r2SCAN+rVV10 run on triclinic Hf5Cs8O2H2F30 (space group P-1, #2) finished: magnetic moment = 0.00 Bohr magnetons per atom
HSE06+D3 run on trigonal Zn2NOF5 (space group P31m, #157) finished: magnetic moment = 0.00 Bohr magnetons per atom
DFT-r2SCAN run on LaB3O6 (space group Pca21) finished: magnetic moment = 0.00 Bohr magnetons per atom
DFT-r2SCAN run on tetragonal Zn4SeS3 (space group I-42m, #121) finished: magnetic moment = 0.00 Bohr magnetons per atom